Au substituting for Mg in Ca3MgO4 (space group Pmmm) (1 in 4) was studied in r2SCAN+D3(BJ), where its net spin magnetic moment per cell equals 1 μB and its max. atomic spin moment m_s equals 0.475 μB.
Within DFT-HSE06, a neutral In vacancy (site 1 of 7) in In7GaAsSb7 (space group P1) (48-atom cell) (remark: doubtful) is found to have a net spin magnetic moment per cell of 1 μB.